DFT results

According to r2SCAN, HfS [I41md] (-3% biaxial strain in the (001) plane) has an a-axis length of 3.296 Å, a lattice parameter c of 12.13 Å, a density ρ of 10.61 g cm⁻³, an average nearest-neighbor distance of 2.552 Å, a shortest Hf–X distance (X in the first shell) of 2.552 Å and a distance from Hf to its farthest first-shell neighbor of 2.586 Å.